DFT results

tetragonal calcium iron lead oxide Ca$_2$FePbO$_6$ (space group I4/m), lattice parameters set to Sr$_2$FePbO$_6$ values | LDA+SOC | N(E) within ~0.2 eV of E$_F$: 0.508 states/eV per atom | largest single-site spin moment (m$_{max}$): 2.210 μ_B | magnitude of the largest atomic orbital magnetic moment: 0.035 μ_B
Ba2AsTaO6 (space group Fm-3m) | DFT (PBEsol) | formation energy per atom: -2.60 eV atom⁻¹
orthorhombic titanium palladium germanide TiPdGe (space group Pnma), under uniaxial strain of -0.5% in the [001] direction | DFT (PBEsol) | E$_{strained}$ − E$_{unstrained}$: 0.279 meV/atom | uniaxial stress σ (positive in tension): -1.155 GPa
trigonal W$_2$MoS$_2$Se$_2$Te$_2$ (space group P3m1), biaxially strained by -3% in the (0001) plane | r²SCAN+D3(BJ) | median photon energy of the optical transitions: 3.759 eV | E$_{strained}$ − E$_{unstrained}$: 30.02 meV/atom | average of the two in-plane principal stresses (tension taken as positive): -7.686 GPa
tetragonal niobium arsenide NbAs (space group I4$_1$md) | LAK | formation energy per atom: -0.71 eV atom⁻¹
monoclinic HgGeTe (space group C2/m), pressure: 0.5 GPa | DFT (PBEsol) | cell volume per atom: 28.2 Å³/atom
Mg4Au3Sb (space group I4/mmm) | DFT (PBEsol) | single-crystal elastic constant C33: 108.6 GPa | single-crystal elastic constant C44: 36.50 GPa | Poisson's ratio (Voigt–Reuss–Hill average): 0.346 | longitudinal wave velocity of the polycrystalline aggregate: 3.534 km/s | polycrystalline transverse sound velocity: 1.713 km/s | Debye temperature derived from elastic moduli: 215.8 K
IrRh6In (space group P4/mmm) | DFT (r2SCAN) (remark: doubtful: the average over energy may be far from the value at the Fermi level itself, and can even change the other way) | N(E) within ~0.2 eV of E$_F$: 0.834 states/eV per atom
monoclinic barium copper manganese sulfide BaCuMnS$_3$ (space group P2$_1$/m) | DFT (r2SCAN) (remark: doubtful: it includes the strain energy of another functional's geometry) | formation energy per atom: -1.23 eV atom⁻¹
BaIrGa2 (space group P63/mmc) | BEEF-vdW | N(E) within ~0.2 eV of E$_F$: 0.809 states/eV per atom
MnNi5Ga4 (space group P4/mmm), at 20 GPa | LAK | N(E) within ~0.2 eV of E$_F$: 0.445 states/eV per atom | spin polarization near E$_F$: -19.04 % | largest single-site spin moment (m$_{max}$): 3.747 μ_B
Nb3MoC4 (space group R-3m) | PET-MAD-S 1.6 (machine-learned potential) | formation energy per atom: -0.49 eV atom⁻¹